DFT results

Calculations on Pt3Sc2Ca (space group P4/mmm, no. 123) (+3% [001] uniaxial strain) with SCAN yield a mean density of states in a window of roughly ±0.2 eV centred on EF of 0.512 states/eV per atom. With r²SCAN, we obtain for InRu4Zr5 (space group P4/mmm, no. 123) (remark: doubtful) a mean density of states in a window of roughly ±0.2 eV centred on EF of 0.325 states/eV per atom. With GGA-PBEsol, we obtain for CoFeF6 (space group R-3, no. 148) a mean density of states in a window of roughly ±0.2 eV centred on EF of 0.911 states/eV per atom, a spin polarization near EF of 100 %, a Voigt–Reuss–Hill shear modulus of 29.18 GPa, a modulus of elasticity (Hill average) of 59.57 GPa, an elastic constant C11 of 53.08 GPa and an elastic constant C12 of -21.38 GPa. With WC, we obtain for LaY3Co2In2 (space group Cm) (+2% biaxial strain in the (001) plane) a mean density of states in a window of roughly ±0.2 eV centred on EF of 0.707 states/eV per atom. With WC, we obtain for Al2InN2Sb (space group P3m1, no. 156) a mean density of states in a window of roughly ±0.2 eV centred on EF of 0.233 states/eV per atom. With HSE, we obtain for Zn2CoMn (space group I4/mmm, no. 139) (pressure: 3 GPa) a mean density of states in a window of roughly ±0.2 eV centred on EF of 0.269 states/eV per atom, a spin polarization near EF of -10.26 % and a largest local magnetic moment (spin contribution) of 4.069 μB. Calculations on VW2S5Te (space group P3m1, no. 156) (in the W2ZrS5Te lattice) with HSE06+D3(BJ) yield a mean density of states in a window of roughly ±0.2 eV centred on EF of 0.061 states/eV per atom, a spin polarization near EF of 53.32 % and a largest local magnetic moment (spin contribution) of 1.218 μB. Calculations on Ta4RuFe3 (space group P4/mmm) with HSE yield a mean density of states in a window of roughly ±0.2 eV centred on EF of 0.550 states/eV per atom, a spin polarization near EF of 28.60 % and a largest local magnetic moment (spin contribution) of 2.531 μB.